DFT results

Compound	Space group	Functional	Result
BaCaAg17	R3m	r2SCAN	Ba 5d partial density of states at the Fermi level per eV per Ba atom 0.46; Ca 3d partial density of states at the Fermi level per eV per Ca atom 0.29; Ag 4d partial density of states at the Fermi level per eV per Ag atom 0.031
HfTiSi2	Pmn21	r2SCAN	Hf 5d partial density of states at the Fermi level per eV per Hf atom 0.28; Ti 3d partial density of states at the Fermi level per eV per Ti atom 0.46; Si 3p partial density of states at the Fermi level per eV per Si atom 0.048